Formula; Space group; System; Theory; Result
Ruddlesden–Popper K₂NiF₄; -; -; PBEsol+U; net magnetic moment μ 0.0 μB per atom
Cu₂ScAlO₄; P3̄m1, trigonal; -; DFT (PBE); "crystal density 4.669 g/cm³; ⟨d_NN⟩ 1.905 Å; cell length a 3.065 Å; cell parameter along the c axis 11.50 Å; average distance from the Sc site to its 6 nearest neighbors 2.084 Å"
HfZrO4; R-3m; at 4.5 GPa; DFT (PBEsol); volume 11 A^3/atom
TiNbCoAl5; P4/mmm; -; DFT (PBE); volume 15 A^3/atom